DFT results

| formula | theory | remark | result |
|---|---|---|---|
| bond scission of adsorbed SiHCl$_{3}$ that gives SiHCl$_{2}$* and Cl* on ruthenium (0001) | rev-vdW-DF2 | this method missed its lab check; it probably has a faster way to split; the saddle is mainly another motion than the bond's breaking; further bonds break past the saddle | reaction barrier measured from the adsorbed reactant 0.18 eV; TS energy vs. gas-phase reactant -0.38 eV |
| the reaction BOH* → OH* + B* on Mo(321) | RPBE//rev-vdW-DF2 | - | reaction barrier measured from the adsorbed reactant 0.69 eV |